H_i near the a-HfO₂/a-SiO₂ interface, distance to interface 1 = 1.8 Å, in a-HfO₂, CN(O) = 1 at q = +1, CN(Hf) = 2 at q = -1; HISS (remark: one site in one model; a metastable level in HSE06; the H stays a proton, with its electrons on the stack's own atoms; not converged with the cell's size; its depth differs with its charge; the same calculation in HSE06 missed its lab check); trap energy ET − EV for the +1/0 transition, with respect to the a-HfO₂ valence band: 5.56 eV